When a C atom (in C5H5Mg; bonded to H, 2 C and Mg; one of 5 alike) of the adsorbed product of the step O-H* + MgCp2 → O-Mg(C5H5)* + CpH on HfO2(-111) (monoclinic, hydroxylated, 2.3 terminal OH + 2.3 bridging OH + 2.3 H2O per nm²) (coverage 0.76 × 10¹⁴ cm⁻²) is calculated with r2SCAN on r2SCAN+rVV10 geometries (remark: the product may have lower forms), the Bader atomic charge q(C) in the electronic ground state is -0.16 e, the Bader charge on core-ionised C, counting the hole's positive charge is -1.27 e, the Bader electron gain ΔN of the adsorbate in response to core ionization (overestimates the transferred charge) is 0.12 and the max–min spread in initial-state C 1s chemical shifts among like atoms is 0.33 eV.